Computed values

compound, space group, method, result
hexagonal ZrSe2, No. 187, r2SCAN+rVV10, shortest Zr–Se distance 2.68 Å
TiV2Rh9, P4/mmm, DFT (r2SCAN), shortest V–Rh distance 2.63 Å; smallest rhodium–rhodium separation d_min 2.65 Å; shortest Ti–Rh distance 2.68 Å
hexagonal Cr3GeC2, No. 194, DFT (r2SCAN), shortest Cr–C distance 1.98 Å; shortest Cr–Ge distance 2.66 Å
orthorhombic SnSr7P6, No. 72, r2SCAN+rVV10, shortest Sn–P distance 2.51 Å; shortest Sr–P distance 2.94 Å